First-principles data

## Ca2TiTaO6 (P21/m)
r²SCAN+U shifted to the HSE06 gap results
refractive index nb at 589 nm: 2.22
index of refraction at 589 nm along a principal axis tilted 42° from a: 2.26
RI at 589 nm (42° from the c axis): 2.48

## Zr₂NiP₂ (P6₃/mmc, no. 194)
r²SCAN results
4d orbital population per Zr atom (occupied states): 3.2
zirconium 4d band centre (filled states only, Fermi level at zero): -3.25 eV
3d orbital population per Ni atom (occupied states): 8.9
nickel 3d band centre (filled states only, Fermi level at zero): -2.65 eV
3p orbital population per P atom (occupied states): 3.8
phosphorus 3p band centre (filled states only, Fermi level at zero): -4.56 eV

## Sc₂ZrTiP₄ (P2/m, no. 10)
r²SCAN results
lightness (L*): 69
a*: -2
CIELAB b*: 0.00
colour coordinate C* (CIELAB): 2

## CsCl3 (Pnma)
r²SCAN+rVV10 results
electron effective mass along the a axis: 18 m₀
effective mass of electrons along the crystallographic c axis: 25 m₀

## ZnFeO3 (P-1)
r²SCAN+U results
3d orbital population per Zn atom (occupied states): 9.9
Zn 3d-band center vs. VBM (occupied states): -4.76 eV
3d orbital population per Fe atom (occupied states): 5.6
Fe 3d-band center vs. VBM (occupied states): -5.67 eV
2p orbital population per O atom (occupied states): 5.1
O 2p-band center vs. VBM (occupied states): -3.09 eV

## Ca₂ZnAl₂ (Immm, no. 71)
r²SCAN results
unscreened Drude ħω_p: 4.40 eV
minimum principal-axis bare plasma energy ħω_p,min: 2.84 eV
position of the lowest plasmon resonance: 11.23 eV
LSPR quality factor −ε′/ε″ (λ = 633 nm): 0.43
total solar absorptance of an opaque surface: 38 %
luminous transmittance of a 10 nm thick film: 29 %

## La3Y2Mg (P4/mmm)
r²SCAN results
reflectivity (450 nm): 59 %
reflectivity (550 nm): 58 %
reflectivity (633 nm): 60 %
reflectivity (650 nm): 60 %

## Sr₂MgGa₃ (Fmmm, no. 69)
r²SCAN results
resistivity × MFP, worst axis: 44.3 ×10⁻¹⁶ Ω m²

## Tb₂NiMnO₆ (P2₁/c, no. 14)
HSE results
remark: 4f levels left out
theoretical band gap Eg: 3.04 eV

## TiNbCAs (P6̄m2, no. 187)
r²SCAN results
interband imaginary permittivity ε″ at 0.5 eV: 56
interband imaginary permittivity ε″ at 0.75 eV: 43
interband imaginary permittivity ε″ at 1 eV: 39
interband imaginary permittivity ε″ at 1.25 eV: 35
interband imaginary permittivity ε″ at 1.5 eV: 31
interband imaginary permittivity ε″ at 2 eV: 21

## La3In4Si (I4/mcm)
r²SCAN results
average Bader charge of La: 1.38 e
average Bader charge of In: -0.69 e
average Bader charge of Si: -1.40 e

## Eu2FeSbO6 (C2/m)
r²SCAN+U results
average Bader volume per Eu atom: 16.4 Å3
average Bader volume per Fe atom: 8.9 Å3
average Bader volume per Sb atom: 8.6 Å3
average Bader volume per O atom: 12.7 Å3

## KAgHoCl₅ (C2/c, no. 15)
r²SCAN+rVV10 results
me* along [101]: 0.46 m₀
me* along b: 0.53 m₀
electron effective mass me* at 9° to [101̄]: 0.89 m₀

## Rb₃Ce(PO₄)₂ (P3̄m1, no. 164)
r²SCAN+U results
absolute difference between majority- and minority-spin VBM energies: 2.33 eV
energy of the other spin channel's band edge above the conduction band minimum: 0.80 eV

## Ba₂Mo₁₅Se₁₉ (R3̄c, no. 167)
r²SCAN results
average Bader charge of Ba: 1.56 e
average Bader charge of Mo: 0.82 e
average Bader charge of Se: -0.81 e

## NiRh₁₈Zn₁₀B₈ (P4/mbm, no. 127)
r²SCAN results
3d orbital population per Ni atom (occupied states): 8.6
nickel 3d band centre (filled states only, Fermi level at zero): -2.10 eV
4d orbital population per Rh atom (occupied states): 8.4
rhodium 4d band centre (filled states only, Fermi level at zero): -2.97 eV
3d orbital population per Zn atom (occupied states): 10
zinc 3d band centre (filled states only, Fermi level at zero): -7.25 eV